DFT results

We ran r²SCAN molecular dynamics on one impact of a neutral 25 eV Cl atom on Si(100)-(2×1) surface with all dimers doubly occupied by Br (one per dimer atom) (incident at 0° to the surface normal, trajectory 0.93 Å from Br (height 2.1 Å above the top) and 0.70 Å from a top-level Si, 0 K slab) (remark: not checked against measurements; one trajectory, not a mean) and found that its relaxed Cl depth below the highest host atom (negative above), for the Cl that stays is -1.8 Å, its broken-bond count in the slab among the atoms that remain, after relaxation is 2 and its number of bonds created between the surviving slab atoms after relaxation is 2.